Simulation summary

crystal & symmetry & case & functional & net spin magnetic moment per cell [Bohr magnetons] & largest single-site spin moment (m$_{max}$) [Bohr magnetons] \\
\hline
monoclinic B$_{3}$Ga$_{4}$P$_{7}$ & Cm, monoclinic & neutral vacancy on the P sublattice (V$_\text{P}$) (site 6 of 7), supercell of 42 atoms & PBEsol+D3 & 0.985 & 0.106 \\
orthorhombic MgSiN2 & Pna21 & Ir substituting for Mg, 1 in 8 & TASK & 0.999 & 0.676 \\